First-principles data

Task: estimate the DFT-PBEsol result for RbKAuAs [P2_1/m] (remark: without LO-TO splitting).
Answer: ω_max(Γ) 212 cm^-1